First-principles data

Task: estimate the DFT-PBEsol result for CdZnSn<sub>2</sub>O<sub>6</sub> [#146].
Answer: lattice parameter a 5.415 Å and c-axis length 14.42 Å

Task: estimate the PBE+rVV10L result for a neutral Si vacancy in SiSn [F-43m] (32-atom cell).
Answer: total spin magnetic moment of the cell 0.002 Bohr magnetons and largest local spin magnetic moment μ<sub>spin</sub> 0.000 Bohr magnetons